Simulation summary

r2SCAN+rVV10 run on α-cristobalite SiO2(101) with 4.9 single silanols per nm², band of the bend of CH bonded to two C and Hf (the 2nd highest in wavenumber of 6 such; 2 modes per cell) at the reacting site before the step O-Hf(C5H5)2Cl* + H2O → O-Hf(C5H5)2(OH)* + HCl (earlier: HfCp2Cl2 binds at O-H and loses Cl as HCl), 1.6 nm² cell (remark: not checked against measurements) finished: infrared intensity (per cell, field normal to the surface) = 0.0 km/mol